rev-vdW-DF2 predicts that the dissociation of adsorbed BH2Br into adsorbed BH2 and Br on Mo(111) (remark: this method missed its lab check; no saddle, as the path falls straight to the products; a reactant or product has no intact minimum) has an apparent activation energy along the proposed path, relative to the reactant in the gas phase of -2.40 eV.